## interstitial C at the coincidence interface of tetragonal MoSi2(110) with TiN(001), one solute atom per 1.06 nm², matched at 6:12 surface cells, rotated by 1.7°, TiN strained by 2.7% and -3.8%
GGA-PBEsol results
remark: the same calculation in r2SCAN missed its lab check; an idealized interface, with no sites tried inside the TiN
Rice-Wang change in work of separation per solute atom, solute on the MoSi$_{2}$ fracture surface (negative if embrittling): -0.65 eV

## single C atom adsorbed on a suspended 2H-MoTe$_{2}$ monolayer
rev-vdW-DF2 results
remark: the same atoms are lower as another defect; such values missed their lab check
(2-/0) thermodynamic transition level above the valence band edge: 1.53 eV
(2-/0) thermodynamic transition level below the conduction band edge: -0.42 eV
position of the 0/-2 defect transition level relative to E$_{vac}$: -3.55 eV

## unsupported 6-cation-layer (100) slab cleaved from ferroelectric o-ZrO$_{2}$ (Pca21), polar axis c, 1×2 cell, bare, doped with 2 Al for Zr and 1 O vacancy per 51 Å² cell, dopants in the middle layers
LDA on r2SCAN+rVV10 geometries results
remark: not checked against measurements; includes the doped film's leaving its phase
ΔE$_{sol}$ vs. corundum and monoclinic ZrO$_{2}$: 0.828 eV per Al
magnitude of the change in the vacuum-level step ΔE$_{vac}$ due to doping: 0.22 eV

## Co(CO)$_{3}$(NO)* dissociation to Co(CO)$_{3}$* and NO* on Si-precovered, Si-terminated CoSi$_{2}$(111) (16.1 added atoms/nm²), supercell area of 1.12 nm²
harmonic transition-state theory on RPBE//rev-vdW-DF2 results
remark: the reactant is unbound in this method, so this means little
log10 of the forward rate constant in s⁻¹ at 200 °C: 4.1
log10 of the forward rate constant in s⁻¹ at 300 °C: 5.7
log10 of the forward rate constant in s⁻¹ at 400 °C: 6.8

## In,Nb co-doped antipolar orthorhombic Pbca HfO$_{2}$ with 12.5% In and 12.5% Nb on the cation sites, fully relaxed Hf$_{24}$In$_{4}$Nb$_{4}$O$_{64}$ supercell, one special quasi-random structure
HSE06 on r2SCAN+rVV10 geometries results
remark: not checked against measurements
highest occupied state relative to that of the ferroelectric Pca2_1 phase (anion alignment): -0.03 eV
conduction band edge relative to that of the polar Pca21 phase, with levels aligned at the anions: -0.11 eV

## mono-Br-terminated Si(100)-(2×1) (one Br bonded to each dimer atom), etch step Br2(g) → Br (near the surface, with no covalent bond to it) + Br (on its neighbour Si), with none of the surface's bonds parted, where Br isn't free, but shares its unpaired electron with Br, 2.9 Å away (the first reaction of Br2 near the Si-Si back bond of (*Si)2(*SiBr)SiBr), 1.18 nm² supercell
HSE06-D3(BJ)//r2SCAN+rVV10 with a CCSD(T) cluster correction results
remark: not checked against measurements
adsorption energy before reaction (negative if bound): -0.27 eV

## dissociation of adsorbed CNH to adsorbed CN and H on Sc/Si-terminated ScSi(010) (unit cell with c < a < b)
harmonic transition-state theory on RPBE//rev-vdW-DF2 results
log10 of the forward rate constant in s⁻¹ at 200 °C: 5.4
log10 of the forward rate constant in s⁻¹ at 300 °C: 6.9
log10 of the forward rate constant in s⁻¹ at 400 °C: 7.9

## Ti in P6$_{3}$/mmc, migration of the copper interstitial
r²SCAN results
magnetic moment of Cu in the lowest-energy state: 0.0 Bohr magnetons
ground-state relaxation volume: 12.9 Å^3
d$_{min}$(Cu-Ti) in the lowest-energy configuration: 2.29 Å

## gaseous IrOCl4, name: tetrachlorooxoiridium
ωB97X-D3(BJ) results
r(Ir-O): 1.672 Å
shortest Ir–Cl bond length (central atom to ligand): 2.193 Å
longest center-to-ligand Ir–Cl distance: 2.301 Å
minimum Cl-Ir-Cl angle: 88 deg
largest Cl–Ir–Cl bond angle: 169 deg
smallest Cl–Ir–O bond angle: 95 deg

## the reaction CH2N(C)CHC* → CH2NC* + CHC* on Ni-terminated δ-Ni2Si(100) (axes b < a < c)
RPBE//rev-vdW-DF2 results
remark: not checked against measurements
reaction energy for separately adsorbed reactants and products: -0.80 eV

## isolated neutral Ga–Te atom pair, lowest electronic state found, unrestricted calculation
scalar-relativistic r2SCAN results
N$_{α}$ − N$_{β}$ at R = 0.8 Å: 1
N$_{α}$ − N$_{β}$ at R = 0.9 Å: 1
N$_{α}$ − N$_{β}$ at R = 1 Å: 1
N$_{α}$ − N$_{β}$ at R = 1.1 Å: 1
N$_{α}$ − N$_{β}$ at R = 1.2 Å: 1
N$_{α}$ − N$_{β}$ at R = 1.3 Å: 1

## an extra Cu atom in amorphous LaAlO3, charge +2, Fermi level at mid-gap, mean over cells' lowest sites
r²SCAN results
remark: not checked against measurements; a learned potential made the glass
formation energy in the Cu-rich limit (bulk Cu reference): 1.73 eV
incorporation energy relative to an isolated Cu atom: -2.16 eV